Relaxed structures from a DFT study of interstitial H near the interface of HfO2 on GaN(0001)

They can include metastable forms and reference structures, such as a clean host or a free molecule. Learned potentials proposed many of the starting structures, and made any amorphous part.

A periodic cell (Ga75H5Hf36N75O73, net moment 1 μB), relaxed in r2SCAN:
264
Lattice="11.4785 0 0 -0.4415 11.47 0 0.3635 -0.1144 23.3649" pbc="T T T"
N 8.987 2.65 0.037
N 6.726 0.436 0.08
N 5.818 3.374 0.081
N 4.924 6.393 0.142
N 1.861 7.072 0.131
N 10.252 7.914 0.091
N 1.002 10.279 0.095
N 0.582 1.612 0.173
N 2.637 3.949 0.183
N 7.007 8.651 0.203
N 4.187 9.37 0.215
N 11.083 4.821 0.289
N 8.042 5.656 0.262
N 9.34 10.957 0.311
N 3.696 0.979 0.388
Ga 4.423 4.569 0.733
Ga 0.582 8.447 0.695
Ga 8.811 9.117 0.723
Ga 8.492 0.88 0.752
Ga 10.761 2.915 0.779
Ga 7.569 3.809 0.778
Ga 1.457 5.323 0.849
Ga 5.855 10.094 0.84
Ga 2.814 10.605 0.764
Ga 5.412 1.64 0.891
Ga 2.275 2.204 0.908
Ga 9.824 6.19 0.851
Ga 6.644 6.883 0.949
Ga 3.57 7.63 0.877
Ga -0.328 11.408 0.984
N 8.49 0.794 2.73
N 7.603 3.837 2.749
N 4.479 4.59 2.738
N 0.53 8.414 2.707
N 8.899 9.161 2.722
N 5.4 1.559 2.82
N 10.703 3.042 2.752
N 1.408 5.345 2.802
N 9.802 6.126 2.784
N 3.603 7.642 2.817
N 5.848 9.997 2.8
N 2.744 10.68 2.761
N 2.285 2.267 2.85
N 6.693 6.876 2.855
N -0.36 11.439 2.879
Ga 6.738 0.294 3.428
Ga 3.627 0.99 3.416
Ga 8.932 2.562 3.401
Ga 5.825 3.353 3.405
Ga 2.734 4.066 3.421
Ga 11.122 4.83 3.411
Ga 8.041 5.609 3.437
Ga 4.91 6.354 3.433
Ga 1.826 7.139 3.417
Ga 10.245 7.926 3.39
Ga 7.149 8.687 3.417
Ga 4.078 9.437 3.405
Ga 0.997 10.161 3.428
Ga 9.323 10.939 3.406
Ga 0.519 1.775 3.459
N 6.723 0.259 5.373
N 3.619 1.005 5.369
N 0.508 1.783 5.402
N 8.921 2.548 5.367
N 5.827 3.329 5.359
N 2.727 4.08 5.379
N 11.109 4.838 5.376
N 8.032 5.612 5.386
N 4.928 6.374 5.382
N 1.83 7.137 5.378
N 10.231 7.907 5.359
N 7.149 8.667 5.374
N 4.064 9.424 5.367
N 0.965 10.179 5.384
N 9.338 10.947 5.364
Ga 11.547 -0.012 6
Ga 8.481 0.76 6.016
Ga 5.39 1.529 5.974
Ga 2.289 2.284 5.988
Ga 10.675 3.064 6.04
Ga 7.595 3.823 6.002
Ga 4.495 4.591 6
Ga 1.396 5.351 6.014
Ga 9.798 6.125 6.018
Ga 6.695 6.89 6.015
Ga 3.6 7.648 6.008
Ga 0.507 8.403 6.028
Ga 8.906 9.171 6.029
Ga 5.825 9.941 6.004
Ga 2.736 10.691 6.002
N 5.395 1.512 7.915
N 2.285 2.285 7.934
N 4.498 4.589 7.943
N 2.724 10.691 7.949
N 11.543 0.001 7.956
N 8.478 0.743 7.97
N 10.679 3.067 8.014
N 7.597 3.816 7.953
N 1.388 5.35 7.984
N 9.786 6.12 7.983
N 6.686 6.892 7.978
N 3.588 7.643 7.97
N 0.492 8.399 7.986
N 8.902 9.174 7.988
N 5.813 9.93 7.955
Ga 3.627 1.017 8.538
Ga 5.817 3.293 8.54
Ga 6.702 0.235 8.589
Ga 0.538 1.768 8.605
Ga 8.9 2.522 8.594
Ga 2.736 4.065 8.554
Ga 8.012 5.611 8.594
Ga 4.913 6.372 8.604
Ga 1.826 7.138 8.616
Ga 7.135 8.681 8.642
Ga 4.053 9.426 8.599
Ga 0.946 10.199 8.571
Ga 9.36 10.947 8.65
Ga 11.103 4.865 8.652
Ga 10.201 7.898 8.66
N 6.704 0.22 10.535
N 3.645 1.022 10.461
N 5.818 3.275 10.466
N 2.764 4.051 10.492
N 7.981 5.602 10.545
N 0.934 10.209 10.506
N 0.563 1.779 10.581
N 8.893 2.498 10.563
N 4.879 6.372 10.57
N 1.797 7.131 10.599
N 10.184 7.893 10.623
N 7.118 8.696 10.595
N 4.033 9.431 10.554
N 9.377 10.95 10.616
N 11.104 4.873 10.667
Ga 2.371 2.279 11.132
Ga 10.671 3.044 11.088
Ga 7.551 3.798 11.069
Ga 4.526 4.544 11.131
Ga 6.669 6.911 11.147
Ga 0.467 8.462 11.136
Ga 2.708 10.732 11.08
Ga 8.442 0.687 11.185
Ga 5.398 1.51 11.155
Ga 1.47 5.293 11.15
Ga 3.563 7.673 11.198
Ga 11.579 -0.01 11.264
Ga 9.698 6.133 11.322
Ga 5.771 9.96 11.272
Ga 8.877 9.176 11.361
O 10.578 2.814 12.939
O 7.51 3.687 12.938
H 8.851 9.262 12.911
O 2.488 11.04 12.859
O 5.365 1.303 12.956
O 2.503 2.385 13.022
O 4.798 4.239 12.956
O 2.067 5.284 12.962
O 6.404 6.917 12.986
O 0.616 8.636 13.013
O 0.321 0.085 13.136
O 8.295 0.626 13.11
O 9.231 6.231 13.097
O 3.371 7.893 13.08
O 5.626 9.951 13.129
Hf 8.806 2.48 13.939
Hf 1.521 7.051 13.907
Hf 0.682 1.947 13.983
Hf 3.911 0.849 14.145
Hf 6.438 5.121 14.087
Hf 5.129 8.06 14.168
Hf 1.226 10.213 14.339
Hf 3.352 4.365 14.366
O 4.691 6.065 14.61
Hf 6.871 11.096 14.638
O 11.423 6.004 14.702
Hf 9.41 6.18 15.038
O 6.809 9.014 14.964
O 8.941 4.104 15.098
O 1.863 0.823 15.162
O 1.459 3.443 15.161
O 3.083 10.467 15.153
O 10.453 1.834 15.371
O 3.962 2.545 15.442
O 5.559 0.422 15.527
O 2.401 5.926 15.459
O 1.468 8.291 15.498
O 7.754 1.716 15.559
O 7.412 6.33 15.581
O 5.999 4.111 15.765
O 11.318 10.156 15.803
O 8.54 10.717 15.853
O 4.303 8.417 16.101
O 9.672 7.94 16.246
Hf 0.681 4.948 16.341
Hf 7.815 8.847 16.646
Hf 10.684 0.176 16.657
Hf 5.962 2.243 16.716
Hf 4.201 10.435 16.836
O 9.968 5.247 16.887
Hf 2.498 2.183 17.012
Hf 9.323 3.125 16.968
Hf 2.986 7.206 16.978
O 6.239 10.202 17.11
Hf -0.016 8.612 17.189
O 4.572 5.845 17.281
O 2.385 4.284 17.35
Hf 6.594 5.465 17.42
O 0.82 1.156 17.549
O 7.479 3.466 17.608
O 11.393 3.551 17.576
O 0.656 6.599 17.553
O 3.536 0.512 17.66
O 6.867 7.507 17.893
O 1.991 8.929 17.89
O 9.787 1.392 18.058
O 4.404 2.867 18.086
O 10.615 10.207 18.214
O 6.046 0.916 18.342
O 8.167 9.598 18.661
Hf 3.681 4.769 18.82
O 4.403 9.797 18.805
Hf 10.383 5.648 18.85
O 8.397 5.798 18.864
O 3.156 6.864 19.037
Hf 11.57 2.246 19.165
O 5.79 4.898 19.238
O 10.288 7.648 19.163
Hf 6.332 10.582 19.157
O 2.222 2.455 19.291
O 9.966 3.647 19.51
Hf 4.202 1.208 19.606
Hf 7.891 7.621 19.682
Hf 2.851 8.95 19.722
Hf 9.602 10.532 19.949
O 1.765 4.959 20.051
O 2.316 10.774 20.318
O 8.281 0.182 20.419
O 11.309 0.667 20.423
O 6.387 8.914 20.421
O 5.617 0.051 20.726
O 5.446 2.52 20.69
O 1.242 7.818 20.767
O 3.98 4.735 21.04
O 8.984 8.809 21.016
Hf 6.079 4.45 21.12
O 10.226 5.795 21.105
O 7.846 3.344 21.184
O 6.91 6.465 21.18
O 3.933 7.93 21.209
O 11.169 9.889 21.185
O 0.214 3.097 21.262
Hf 2.552 6.411 21.311
Hf 10.772 7.889 21.298
O 2.923 1.508 21.43
Hf 2.208 3.431 21.418
Hf 6.97 1.318 21.477
Hf 9.801 3.833 21.499
Hf 1.44 -0.012 21.628
Hf 5.756 8.02 22.059
H 8.278 5.793 22.641
H 3.993 0.979 22.735
H 0.222 4.883 22.673
H 9.812 10.835 22.664

A periodic cell (Ga75H5Hf36N75O73, charge +1), relaxed in r2SCAN:
264
Lattice="11.4785 0 0 -0.4415 11.47 0 0.3635 -0.1144 23.3649" pbc="T T T"
N 6.731 0.496 0.055
N 0.634 1.794 0.128
N 8.949 2.733 0.072
N 5.772 3.505 0.096
N 10.282 7.952 0.064
N 1.013 10.353 0.076
N 2.601 4.1 0.198
N 4.888 6.489 0.176
N 1.89 7.139 0.25
N 7.035 8.713 0.188
N 4.184 9.439 0.19
N 3.675 1.092 0.314
N 11.079 4.905 0.332
N 8.031 5.723 0.274
N 9.364 11.05 0.262
Ga 0.568 8.528 0.708
Ga 8.857 9.182 0.677
Ga 2.822 10.7 0.739
Ga 8.496 0.953 0.755
Ga 5.409 1.732 0.839
Ga 10.73 3.02 0.792
Ga 7.539 3.89 0.807
Ga 4.4 4.679 0.788
Ga 5.864 10.151 0.829
Ga 0.145 0.076 0.909
Ga 2.296 2.322 0.948
Ga 9.811 6.259 0.871
Ga 1.402 5.4 0.983
Ga 6.656 6.949 0.963
Ga 3.596 7.74 0.96
N 8.491 0.853 2.719
N 0.531 8.485 2.713
N 8.911 9.227 2.689
N 2.753 10.755 2.733
N 0.092 0.056 2.817
N 5.399 1.622 2.776
N 10.699 3.108 2.762
N 7.593 3.901 2.764
N 4.47 4.665 2.769
N 9.793 6.192 2.802
N 5.85 10.057 2.782
N 2.299 2.344 2.863
N 1.397 5.415 2.885
N 6.69 6.942 2.86
N 3.608 7.719 2.87
Ga 6.737 0.355 3.411
Ga 3.639 1.054 3.413
Ga 8.926 2.619 3.404
Ga 5.818 3.407 3.41
Ga 11.098 4.89 3.449
Ga 10.243 7.992 3.395
Ga 7.163 8.755 3.406
Ga 4.084 9.519 3.421
Ga 0.996 10.242 3.404
Ga 9.34 11.002 3.377
Ga 0.518 1.841 3.458
Ga 2.737 4.136 3.47
Ga 8.035 5.671 3.453
Ga 4.918 6.425 3.465
Ga 1.823 7.223 3.454
N 9.348 10.991 5.338
N 6.725 0.303 5.354
N 3.624 1.05 5.359
N 0.512 1.828 5.395
N 8.923 2.589 5.364
N 5.826 3.367 5.358
N 2.729 4.124 5.407
N 11.104 4.881 5.398
N 8.029 5.656 5.394
N 4.933 6.42 5.401
N 1.832 7.187 5.4
N 10.231 7.953 5.359
N 7.154 8.715 5.362
N 4.068 9.476 5.371
N 0.968 10.231 5.362
Ga 11.55 0.031 5.993
Ga 8.485 0.797 6.003
Ga 5.395 1.567 5.974
Ga 2.292 2.321 5.992
Ga 10.675 3.1 6.046
Ga 7.597 3.861 6.002
Ga 4.504 4.633 6.012
Ga 1.393 5.397 6.028
Ga 9.795 6.172 6.027
Ga 6.701 6.939 6.023
Ga 3.605 7.697 6.019
Ga 0.505 8.455 6.027
Ga 8.909 9.219 6.022
Ga 5.833 9.985 6.003
Ga 2.736 10.736 5.999
N 11.545 0.024 7.947
N 5.401 1.53 7.91
N 2.289 2.302 7.932
N 7.603 3.835 7.949
N 4.508 4.612 7.947
N 2.727 10.711 7.943
N 8.482 0.762 7.957
N 10.683 3.084 8.015
N 1.391 5.371 7.989
N 9.787 6.144 7.985
N 6.692 6.918 7.98
N 3.594 7.667 7.974
N 0.493 8.423 7.98
N 8.902 9.199 7.981
N 5.82 9.95 7.951
Ga 3.633 1.034 8.531
Ga 5.824 3.31 8.533
Ga 2.744 4.082 8.545
Ga 6.709 0.251 8.586
Ga 0.543 1.785 8.604
Ga 8.904 2.536 8.589
Ga 11.103 4.884 8.648
Ga 8.012 5.63 8.59
Ga 4.921 6.394 8.605
Ga 1.829 7.16 8.609
Ga 7.139 8.701 8.65
Ga 4.061 9.448 8.598
Ga 0.949 10.22 8.56
Ga 9.362 10.967 8.642
Ga 10.201 7.923 8.652
N 6.711 0.214 10.531
N 3.654 1.02 10.451
N 5.825 3.274 10.454
N 2.778 4.047 10.478
N 7.982 5.599 10.536
N 0.939 10.206 10.491
N 0.571 1.777 10.584
N 8.899 2.493 10.56
N 4.887 6.374 10.569
N 1.803 7.129 10.591
N 10.185 7.897 10.612
N 7.122 8.694 10.606
N 4.041 9.431 10.553
N 9.379 10.95 10.608
N 11.107 4.872 10.661
Ga 5.407 1.511 11.139
Ga 2.384 2.278 11.118
Ga 10.675 3.044 11.081
Ga 7.557 3.794 11.056
Ga 4.538 4.545 11.118
Ga 1.478 5.285 11.121
Ga 0.471 8.457 11.114
Ga 2.712 10.729 11.059
Ga 11.583 -0.02 11.243
Ga 8.444 0.679 11.185
Ga 6.677 6.904 11.156
Ga 3.569 7.671 11.188
Ga 9.7 6.134 11.3
Ga 5.775 9.958 11.285
Ga 8.883 9.176 11.36
O 2.492 11.002 12.844
O 5.384 1.275 12.936
O 10.585 2.786 12.935
O 7.509 3.637 12.92
O 4.825 4.204 12.94
O 2.083 5.233 12.928
H 8.863 9.265 12.912
O 2.522 2.348 13.008
O 6.407 6.853 12.997
O 0.621 8.596 12.989
O 0.329 0.028 13.122
O 8.297 0.583 13.121
O 9.21 6.22 13.068
O 3.38 7.841 13.076
O 5.632 9.918 13.146
Hf 0.691 1.877 13.936
Hf 8.81 2.438 13.914
Hf 1.518 6.994 13.869
Hf 3.958 0.766 14.115
Hf 6.455 5.062 14.098
Hf 5.122 7.987 14.176
Hf 3.355 4.298 14.319
Hf 1.237 10.143 14.316
O 11.413 5.926 14.637
O 4.707 5.991 14.624
Hf 6.904 11.004 14.653
O 6.83 8.934 14.947
Hf 9.408 6.156 15
O 1.474 3.355 15.123
O 8.88 4.076 15.065
O 3.103 10.377 15.119
O 1.898 0.782 15.158
O 10.469 1.789 15.352
O 4.023 2.464 15.406
O 2.397 5.848 15.396
O 5.584 0.334 15.527
O 1.444 8.229 15.455
O 7.768 1.684 15.584
O 7.413 6.318 15.628
O 6.005 4.05 15.788
O -0.112 10.142 15.804
O 8.573 10.641 15.88
O 4.287 8.291 16.11
O 9.7 7.891 16.231
Hf 0.666 4.856 16.266
Hf 7.803 8.696 16.647
Hf 10.693 0.131 16.656
Hf 5.999 2.16 16.695
O 9.953 5.232 16.813
Hf 4.198 10.295 16.809
Hf 2.531 2.077 16.884
Hf 9.291 3.073 16.931
Hf 2.963 7.023 16.987
O 6.261 10.119 17.073
Hf 0.029 8.534 17.152
O 2.405 4.164 17.253
O 4.549 5.734 17.32
Hf 6.568 5.405 17.436
O 0.748 6.502 17.429
O 0.877 1.214 17.633
O 7.467 3.407 17.623
O 11.308 3.572 17.587
O 3.533 0.372 17.657
O 6.783 7.454 17.948
O 2.064 8.811 17.851
O 9.781 1.369 18.019
O 4.261 2.656 18.165
O 10.66 10.156 18.175
O 6.122 0.861 18.354
O 8.219 9.463 18.632
Hf 3.65 4.577 18.836
Hf 10.343 5.579 18.764
O 8.382 5.793 18.768
O 4.453 9.737 18.803
O 2.971 6.586 19.087
O 10.616 7.564 19.098
Hf 6.407 10.475 19.099
Hf 11.5 2.293 19.204
O 5.74 4.72 19.25
O 1.857 3.263 19.532
O 9.889 3.652 19.502
Hf 4.306 0.942 19.594
Hf 2.886 8.789 19.688
Hf 7.845 7.517 19.754
Hf 9.67 10.412 19.907
O 11.4 0.559 20.322
O 2.442 10.646 20.3
O 8.361 0.079 20.38
O 6.465 8.895 20.453
O 5.707 -0.095 20.709
O 5.412 2.362 20.771
O 1.455 7.89 20.943
O 9.094 8.647 20.936
O 3.809 4.642 21.009
O 9.98 5.83 21.046
O 2.799 1.489 21.115
O 4.066 7.864 21.095
O 11.223 9.779 21.128
O 7.776 3.256 21.166
Hf 5.972 4.297 21.157
O 6.819 6.386 21.189
Hf 10.916 7.74 21.235
O 11.426 2.923 21.326
O 1.202 5.238 21.34
Hf 7.044 1.21 21.418
Hf 9.681 3.865 21.497
Hf 1.046 11.318 21.502
Hf 1.939 3.315 21.589
Hf 2.719 6.413 21.614
Hf 5.787 8.041 22.092
H 8.272 5.849 22.649
H 9.793 10.967 22.612
H 3.981 1.09 22.664
H 0.205 4.99 22.712

A periodic cell (Ga75H5Hf36N75O73, charge -1), relaxed in r2SCAN:
264
Lattice="11.4785 0 0 -0.4415 11.47 0 0.3635 -0.1144 23.3649" pbc="T T T"
N 8.973 2.611 0.038
N 6.726 0.425 0.089
N 5.841 3.346 0.083
N 4.924 6.386 0.147
N 10.249 7.913 0.097
N 0.999 10.287 0.098
N 0.582 1.604 0.18
N 2.725 3.871 0.217
N 10.922 4.762 0.211
N 1.887 7.155 0.153
N 7.009 8.648 0.214
N 4.204 9.369 0.224
N 8.011 5.654 0.27
N 9.339 10.946 0.325
N 3.704 0.945 0.392
Ga 1.474 5.306 0.573
Ga 4.452 4.55 0.745
Ga 0.58 8.458 0.705
Ga 8.809 9.109 0.733
Ga 8.486 0.861 0.76
Ga 10.748 2.892 0.78
Ga 7.581 3.794 0.779
Ga 9.804 6.183 0.839
Ga 5.863 10.094 0.846
Ga 2.814 10.583 0.763
Ga 5.41 1.625 0.897
Ga 2.288 2.169 0.917
Ga 3.581 7.636 0.894
Ga 6.635 6.882 0.955
Ga -0.328 11.402 0.989
N 8.488 0.783 2.742
N 4.492 4.582 2.747
N 1.4 5.332 2.686
N 0.523 8.413 2.715
N 8.896 9.154 2.733
N 5.399 1.548 2.829
N 10.699 3.025 2.753
N 7.605 3.828 2.755
N 9.796 6.122 2.777
N 3.611 7.633 2.832
N 5.847 9.99 2.812
N 2.744 10.668 2.768
N 2.283 2.246 2.86
N 6.693 6.87 2.864
N -0.361 11.428 2.887
Ga 6.736 0.285 3.435
Ga 3.626 0.979 3.42
Ga 8.932 2.554 3.403
Ga 5.826 3.343 3.409
Ga 2.713 4.074 3.362
Ga 11.143 4.827 3.358
Ga 8.044 5.6 3.434
Ga 4.913 6.345 3.438
Ga 1.817 7.102 3.363
Ga 10.243 7.916 3.388
Ga 7.147 8.679 3.422
Ga 4.077 9.427 3.411
Ga 0.997 10.151 3.432
Ga 9.322 10.931 3.411
Ga 0.517 1.765 3.459
N 2.722 4.077 5.349
N 11.112 4.832 5.349
N 6.723 0.251 5.382
N 3.62 0.997 5.375
N 0.505 1.774 5.405
N 8.919 2.541 5.372
N 5.827 3.319 5.365
N 8.031 5.604 5.388
N 4.93 6.366 5.389
N 1.827 7.123 5.352
N 10.228 7.899 5.361
N 7.148 8.66 5.382
N 4.063 9.418 5.375
N 0.965 10.172 5.39
N 9.338 10.939 5.371
Ga 11.547 -0.02 6.001
Ga 8.481 0.753 6.019
Ga 5.389 1.522 5.977
Ga 2.289 2.285 5.973
Ga 10.677 3.064 6.027
Ga 7.594 3.816 6.002
Ga 4.486 4.582 5.988
Ga 1.394 5.343 5.994
Ga 9.803 6.113 6.005
Ga 6.695 6.881 6.016
Ga 3.592 7.637 5.995
Ga 0.511 8.389 6.014
Ga 8.907 9.163 6.03
Ga 5.823 9.932 6.008
Ga 2.735 10.684 6.004
N 5.394 1.507 7.92
N 2.285 2.282 7.926
N 4.494 4.582 7.937
N 11.541 -0.005 7.958
N 8.477 0.737 7.974
N 10.678 3.063 8.008
N 7.595 3.811 7.956
N 1.387 5.344 7.973
N 9.787 6.113 7.978
N 6.686 6.885 7.981
N 3.584 7.637 7.964
N 0.492 8.392 7.98
N 8.902 9.168 7.992
N 5.812 9.924 7.96
N 2.722 10.686 7.952
Ga 3.623 1.013 8.536
Ga 5.814 3.289 8.54
Ga 2.733 4.06 8.549
Ga 6.7 0.23 8.593
Ga 0.538 1.765 8.598
Ga 8.9 2.518 8.591
Ga 11.104 4.86 8.647
Ga 8.013 5.606 8.593
Ga 4.91 6.365 8.598
Ga 1.825 7.13 8.611
Ga 7.134 8.675 8.643
Ga 4.05 9.419 8.598
Ga 0.945 10.191 8.569
Ga 10.203 7.89 8.655
Ga 9.359 10.941 8.652
N 6.703 0.217 10.539
N 3.641 1.018 10.459
N 5.815 3.272 10.467
N 2.762 4.047 10.49
N 7.982 5.598 10.546
N 0.932 10.204 10.505
N 0.561 1.775 10.575
N 8.891 2.494 10.561
N 4.877 6.367 10.568
N 1.797 7.128 10.596
N 10.184 7.888 10.619
N 7.117 8.693 10.597
N 4.031 9.427 10.554
N 9.374 10.947 10.619
N 11.105 4.87 10.665
Ga 2.368 2.275 11.131
Ga 10.669 3.04 11.086
Ga 7.549 3.794 11.07
Ga 4.523 4.54 11.136
Ga 6.667 6.907 11.146
Ga 0.467 8.458 11.136
Ga 2.706 10.728 11.084
Ga 8.44 0.685 11.191
Ga 5.393 1.507 11.157
Ga 1.471 5.29 11.153
Ga 3.562 7.669 11.2
Ga 11.578 -0.012 11.265
Ga 9.699 6.13 11.325
Ga 5.77 9.956 11.275
Ga 8.877 9.171 11.36
O 10.574 2.812 12.935
O 7.511 3.686 12.937
H 8.856 9.254 12.91
O 2.487 11.034 12.864
O 5.355 1.302 12.956
O 2.498 2.376 13.017
O 4.795 4.241 12.96
O 2.073 5.288 12.961
O 6.408 6.918 12.985
O 0.614 8.637 13.012
O 0.318 0.088 13.133
O 8.29 0.628 13.114
O 9.235 6.232 13.1
O 3.375 7.895 13.079
O 5.625 9.948 13.131
Hf 8.805 2.481 13.948
Hf 1.521 7.053 13.909
Hf 0.679 1.953 13.988
Hf 6.443 5.122 14.091
Hf 3.902 0.854 14.152
Hf 5.134 8.066 14.171
Hf 1.22 10.214 14.349
Hf 3.358 4.371 14.382
O 4.697 6.072 14.608
O 11.425 6.008 14.703
Hf 6.871 11.107 14.657
Hf 9.414 6.185 15.046
O 6.812 9.02 14.972
O 1.457 3.46 15.143
O 8.936 4.109 15.099
O 1.852 0.824 15.163
O 3.075 10.479 15.163
O 10.45 1.84 15.369
O 3.952 2.549 15.447
O 5.552 0.432 15.53
O 2.404 5.937 15.457
O 1.47 8.298 15.493
O 7.748 1.717 15.559
O 7.414 6.329 15.579
O 5.989 4.115 15.761
O 11.312 10.157 15.811
O 8.542 10.729 15.856
O 4.305 8.43 16.097
O 9.668 7.944 16.249
Hf 0.686 4.952 16.348
Hf 10.694 0.187 16.674
Hf 5.956 2.252 16.731
Hf 7.817 8.866 16.659
Hf 4.2 10.445 16.846
O 9.982 5.246 16.888
Hf 2.493 2.187 17.036
Hf 9.33 3.134 16.975
Hf 2.983 7.223 16.977
O 6.239 10.223 17.111
Hf -0.021 8.618 17.212
O 2.396 4.292 17.341
O 4.574 5.86 17.275
Hf 6.589 5.481 17.422
O 11.409 3.525 17.546
O 0.823 1.145 17.556
O 7.48 3.481 17.604
O 0.661 6.609 17.551
O 3.548 0.526 17.669
O 6.856 7.529 17.89
O 1.99 8.947 17.887
O 9.782 1.409 18.061
O 4.413 2.885 18.095
O 10.604 10.221 18.219
O 6.057 0.933 18.347
O 8.158 9.619 18.67
Hf 3.681 4.79 18.828
O 8.387 5.828 18.842
O 4.406 9.811 18.811
Hf 10.368 5.681 18.858
O 3.161 6.887 19.021
O 10.298 7.688 19.142
Hf 11.579 2.271 19.181
O 5.794 4.918 19.241
Hf 6.328 10.607 19.172
O 2.228 2.443 19.27
O 10.001 3.692 19.519
Hf 4.195 1.234 19.631
Hf 7.875 7.642 19.69
Hf 2.855 8.953 19.732
O 1.801 4.956 20.018
Hf 9.601 10.547 19.961
O 2.317 10.776 20.326
O 8.287 0.201 20.435
O 11.319 0.67 20.407
O 6.379 8.932 20.433
O 5.629 0.081 20.739
O 5.466 2.543 20.691
O 1.224 7.832 20.75
O 8.976 8.816 21.017
Hf 6.092 4.472 21.124
O 3.99 4.762 21.051
O 10.192 5.841 21.076
O 0.227 3.078 21.243
O 7.876 3.386 21.197
O 6.907 6.483 21.176
O 3.925 7.946 21.22
O 11.154 9.908 21.207
Hf 2.508 6.417 21.328
Hf 10.765 7.902 21.311
O 2.925 1.517 21.438
Hf 6.987 1.354 21.5
Hf 2.223 3.492 21.454
Hf 9.852 3.863 21.546
Hf 1.445 0.014 21.633
Hf 5.738 8.025 22.068
H 8.251 5.782 22.646
H 3.997 0.957 22.741
H 0.294 4.876 22.675
H 9.816 10.822 22.679
